First-principles data

* KNa2Pb2Cl8 (space group P-1): r2SCAN meta-GGA lattice constant a 7.903 Å, lattice constant b 7.936 Å, lattice constant c 8.001 Å, density 3.281 g/cm³, mean distance to the nearest neighbour 2.783 Å